ordered Hf₀.₅Zr₀.₅O₂ (Pc), lanthanum-for-zirconium substitution neighboring a nitrogen-for-oxygen substitution, long-range-ordered alloy; HSE06 hybrid DFT (remark: La_Zr–N_O(+4) has rearranged away from the named sites; La_Zr–N_O(+4) may not be converged); (4+/2+) transition level above the valence band: 1.29 eV; (4+/2+) transition level below the conduction band: 4.29 eV
LiTlHPO₃ (C2), fluorine-for-oxygen substitution, 4c position, (x, y, z) = (0.14, 0.19, 0.27); HSE06 hybrid DFT; (+/-) transition level above the valence band: 3.64 eV; (+/-) transition level below the conduction band: 1.50 eV
Cu₂ZnGeTeS₃ (201̄) surface (Cm), top layer Ge, then 2 S; r2SCAN meta-GGA; work function: 5.36 eV
B1 SrTe, oxygen-for-tellurium substitution, in the growth regime where the defect forms most readily; r²SCAN+rVV10 with HSE06 band edges; formation energy with the Fermi level at midgap: 1.79 eV
Li3BO3 (P21/c), O vacancy, site 4e at 0.47 0.14 0.4; r²SCAN with HSE06 band edges; (-/2-) double acceptor level above the valence band: 6.92 eV; (-/2-) double acceptor level below the conduction band: 0.35 eV
Ba3Si4 (P42/mnm), (100) surface, ending in half a plane of Ba over Si; r2SCAN meta-GGA (remark: The ionisation energy lies outside the usual range, so it may be wrong); surface energy σ: 0.75 J/m2
ZrS₂ (P6₃mc), aluminum-for-zirconium substitution; r²SCAN+rVV10 with HSE06 band edges (remark: further charges may be stable); (+/-) transition level above the valence band: 0.29 eV; (+/-) transition level below the conduction band: 1.49 eV
AgInGeTe₄ (I4̄), tin-for-indium substitution, in the growth regime where the defect forms most readily; r²SCAN+rVV10 with HSE06 band edges; formation energy with the Fermi level at midgap: 0.43 eV